With PBE0-D3(BJ), we obtain for gaseous WF2(OH)4 a W-F bond length (central atom to ligand) of 1.887 Å, a smallest W-O interatomic distance, central atom to ligand of 1.854 Å, a r_max(W–O), central atom to ligand of 1.906 Å, a q(W) of the central atom, IAO of 2.22 e and a central-atom W charge from Bader charge analysis of 3.36 e.

With r²SCAN ΔSCF, we obtain for a Zn atom (neighbours O at 1.92, 1.99 and 2.06 Å; H at 1.66 Å; nearest metal Zn at 3.21 Å; 1.66 Å from the defect) at an O vacancy holding one H (charge -1; as H on metal; the missing O was bonded to 1 In, 1 Ga and 2 Zn; nearest metals Zn at 1.9 Å, Ga at 1.9 Å, In at 2.3 Å, Zn at 2.4 Å and Ga at 3.5 Å) in low-density a-InGaZnO4 (ρ = 5.53 g/cm³) (remark: not checked against measurements; a learned potential made the glass; it may ionize in a larger cell; metals trap two of the electrons, and in HSE06 such forms are almost never as stable as charge +1; without the cell's charged background, about 0.2 eV higher per unit of positive charge) a ΔEB(Zn 2p) with respect to the pristine-film Zn average of -0.10 eV.